Formula  Symmetry  System  Method  Remark  Result
V4W5  C2/m  -  HSE06  -  density of states within about 0.2 eV of the Fermi level 0.584 states/eV per atom
FePd2Cu  P4/mmm  (110) surface, 3.8 Å film  SevenNet-0 (machine-learned potential)  -  surface energy 1.23 J/m²
Y3Ir7B2  C2/m  neutral Ir vacancy (6-fold site), 36-atom cell, from the pure elements  PBEsol  -  formation energy 2.53 eV
rhombohedral ZrTiSnS6  R3, No. 146  -  HISS  -  mean electron effective mass 0.70 electron masses
orthorhombic BrCl  Cmcm, No. 63  neutral antisite Cl on the Br sublattice (Cl_Br), periodic cell with 32 atoms  r2SCAN+D3(BJ)  -  calculated widest gap near the Fermi level 1.951 eV; calculated gap between filled and empty levels 1.951 eV
Ca4PtAu  -  (101)-oriented slab, ≈12-Å-thick layer, film plane {111} in the underlying cubic frame  HSE06  -  calculated band gap 0.00 eV
Sr4ZnIn  -  (110) film, about 8 Å thick  HSE06  -  density of states within about 0.2 eV of the Fermi level 0.735 states/eV per atom
tetragonal RhNi2Zn3  P4/mmm, No. 123  Co incorporated on the Ni sublattice (Co_Ni), on 1 of 8 sublattice sites  r2SCAN  -  density of states within about 0.4 eV of the Fermi level 0.426 states/eV per atom
monoclinic ordered PbCdS1.5Te0.5  Cm, No. 8  (010) facet, 10.2 Å thin film  r2SCAN+SOC  doubtful: it includes the strain energy of another functional's geometry  surface energy 0.31 J/m²
Ge3N4  -  (0001)-oriented slab, roughly 8 Å in thickness, outermost N sites occupied by As  PBEsol  -  electron affinity 4.65 eV
LaY4Ag  P4/mmm  (101) surface, 10.4 Å film  HISS+SOC  -  calculated band gap 0.00 eV
ScPd8  C2/m  -  r2SCAN  -  calculated band gap 0.00 eV
hexagonal MoN2  P-6m2, No. 187  (11-20) facet, 8.7 Å thin film  vdW-DF3-opt1  doubtful: it includes the strain energy of another functional's geometry  surface energy 3.46 J/m²
SrCd6Zn2Ag2  Amm2  -  HSE06  -  calculated band gap 0.00 eV
LaY5Sb6  C2/m  -  r2SCAN  -  volume 30.8 Å³ per atom
trigonal In4Sn4BiSb3  P3m1, No. 156  -  MACE-MPA-0 (machine-learned potential)  -  elastic constant C44 21.89 GPa; highest zone-centre vibration of the computed cell 114.0 cm⁻¹; energy of mixing from InSnSb and InSnBi in the P3m1 structure 1.702 meV/atom; Poisson's ratio (Hill average) 0.317; longitudinal speed of sound in a polycrystal 2.616 km/s; transverse speed of sound in a polycrystal 1.354 km/s